DFT results

HSE06 hybrid DFT run on 4H-SiC in P6_3mc, vacancy–Mg complex (Va_{C}–Mg_{Si}), energetically preferred configuration in each charge state (remark: not checked against measurements) finished: ΔE^f (q = -1, EF = Ev, hydrostatic, ΔV/V0 = -1.5%) = 89 meV, ΔE^f (q = -1, EF = Ev, hydrostatic, ΔV/V0 = +1.5%) = -100 meV, ΔE_form (-2% biaxial strain, (001) plane, q = -1, EF at VBM) = -113 meV, ΔE_form (+2% biaxial strain, (001) plane, q = -1, EF at VBM) = -208 meV, change in defect formation energy at -1% strain under uniaxial stress along [100] for charge state -1, most favorable orientation, Fermi level at the VBM = -103 meV, change in defect formation energy at +1% strain under uniaxial stress along [100] for charge state -1, most favorable orientation, Fermi level at the VBM = -68 meV